Calculated properties

A 2D sheet of palladium thiophosphate (Pd3P2S8) [P-3m1] (1-layer slab) was studied in PBE+D3(BJ), where its average distance from each atom to its closest neighbor equals 2.117 Å, its thickness between the outermost atoms equals 8.778 Å and its a-axis length equals 6.769 Å.
The (001) surface of fcc titanium (12.3 Å thick film) was studied in DFT (PBE), where its average distance from each atom to its closest neighbor equals 2.823 Å, its geometric slab thickness excluding atomic radii equals 10.07 Å and its minimum atomic pair distance r_min equals 2.784 Å.
The (010) surface of Sc2TaNbO8 [Cmmm] (3.5 Å film) was studied in DFT (PBE), where its average distance from each atom to its closest neighbor equals 2.016 Å, its geometric slab thickness excluding atomic radii equals 2.505 Å and its minimum atomic pair distance r_min equals 2.004 Å.
Within DFT (PBEsol), the (110) surface of Heusler MnNi2Sb (8.4 Å thick film) is found to have an average distance from each atom to its closest neighbor of 2.498 Å, a geometric slab thickness excluding atomic radii of 7.188 Å and a minimum atomic pair distance r_min of 2.457 Å.